{"compound": "thermal ALD of Ni2Al3 on Al-terminated Ni2Al3(10-11) from Ni(iPr-dad)2, then AlI3, then H2", "system": "doses: 10 Pa for 2 s then 100 Pa for 10 s then 100 Pa for 10 s, with 5 s purges, iPr-dad: 1,4-diisopropyl-1,4-diazabutadiene", "method": "a mean-field microkinetic model on rev-vdW-DF2 (worse than guessing on published processes)", "remark": "this model missed its lab check; the precursor already loosens a ligand as it lands; the model has no sink for the precursor's carbon, so any that stays limits growth; no growth of Ni2Al3, with solid AlN favoured; that may be false, as this functional puts deposition too far uphill", "net Al deposition per ALD cycle at 100 °C [atoms/nm²]": 0.00, "net Ni deposition per ALD cycle at 100 °C [atoms/nm²]": 0.00, "net Al deposition per ALD cycle at 200 °C [atoms/nm²]": 0.00, "net Ni deposition per ALD cycle at 200 °C [atoms/nm²]": 0.00}